Within r2SCAN, Ba2CmO4 [Pbam] is found to have a per-atom electron population of the occupied Ba(5p) states of 5.9, a centroid of the occupied Ba 5p PDOS (E_VBM = 0) of -11.50 eV, a per-atom curium 6d orbital population (occupied states) of 1.4, a centre of the filled Cm 6d band with respect to the valence band maximum of -2.76 eV, a per-atom curium 5f orbital population (occupied states) of 6.9 and a centre of the filled Cm 5f band with respect to the valence band maximum of -1.79 eV. Within r2SCAN, orthorhombic thallium protactinium tungsten oxide TlPaWO6 [Imma, orthorhombic] is found to have a formation enthalpy of -2.64 eV per atom. Within r2SCAN, Ni2IrGa [F-43m] is found to have an absolute value of the spin moment μS at the Ir site (SOC included) of 0.24 Bohr magnetons and a net spin moment with SOC of 1.16 μB per formula unit. trigonal NaCsPH [P3m1, trigonal] was studied in r²SCAN+rVV10, where its mean atomic volume equals 26.8 Å³/atom. Within HSE06, orthorhombic VCu3Te2S2 [Cmm2, orthorhombic] is found to have a theoretical E_gap of 1.28 eV. Within r²SCAN+U, monoclinic FeSe2O6 [P21/c, monoclinic] is found to have a Vzz at the Fe nucleus of 1.04 ×10²¹ V/m², an asymmetry parameter η of the Fe EFG tensor of 0.09, a Vzz at the Se nucleus of -34.6 ×10²¹ V/m² and an asymmetry parameter η of the Se EFG tensor of 0.15. orthorhombic PdGa3 intermetallic [Cmcm, orthorhombic] was studied in r2SCAN, where its Vzz at the Pd nucleus equals 3.25 ×10²¹ V/m², its asymmetry parameter η of the Pd EFG tensor equals 0.24, its abs(CQ) for Pd equals 51.8 MHz and its highest-frequency Pd NQR line equals 15.4 MHz. Within r²SCAN+U+rVV10, cubic cesium rubidium vanadium bromide Cs2RbVBr6 [Fm-3m, cubic] is found to have a mean Bader charge on cesium atoms of 0.88 e, a mean Bader charge on rubidium atoms of 0.82 e, a mean Bader charge on vanadium atoms of 1.66 e and a mean Bader charge on bromine atoms of -0.71 e. Within r²SCAN+rVV10, triclinic C15H9NO4 [P-1, triclinic] is found to have a per-atom electron population of the occupied N(2p) states of 1.9 and a centroid of the occupied N 2p PDOS (E_VBM = 0) of -8.21 eV. BaLu6Ge7O24 [P21/m] was studied in r²SCAN shifted to the HSE06 gap, where its refractive index in the long-wavelength limit equals 1.79, its electronic contribution to the dielectric constant equals 3.20, its refractive index at 589 nm equals 1.81, its optical anisotropy Δn in the long-wavelength limit equals 0.019, its birefringence at a wavelength of 589 nm equals 0.020 and its Abbe number equals 54. monoclinic V4Mo3Cr2 intermetallic [C2/m, monoclinic] was studied in r2SCAN, where its mean Bader charge on vanadium atoms equals 0.53 e, its mean Bader charge on molybdenum atoms equals -0.60 e and its mean Bader charge on chromium atoms equals -0.16 e. Within r2SCAN, BaSr2SnO5 [Immm] is found to have a Vzz at the Ba nucleus of 14.2 ×10²¹ V/m², an asymmetry parameter η of the Ba EFG tensor of 0.11, an abs(CQ) for Ba of 81.3 MHz, a highest-frequency Ba NQR line of 40.7 MHz, a Vzz at the Sr nucleus of -6.85 ×10²¹ V/m² and an asymmetry parameter η of the Sr EFG tensor of 0.72.